Simulation summary

Calculations on a substitutional vanadium impurity at the Si site neighboring a substitutional As impurity at the Si site in 4H-silicon carbide (4H polytype, charge +1, spin 1/2, on the hexagonal site of Si and the quasi-cubic site of Si, about Cs symmetry, nucleus: Si with 4 C at 1.86 to 1.89 Å, 3.11 Å from the atom with the most spin, mean of 2 alike) with HSE06 (remark: the isotropic part lacks core polarization) yield a smallest-magnitude principal value of the ²⁹Si hyperfine tensor of -23.5 MHz, a ²⁹Si principal hyperfine coupling constant (intermediate in magnitude) of -24.0 MHz and a largest-magnitude principal component of A(²⁹Si) of -28.9 MHz.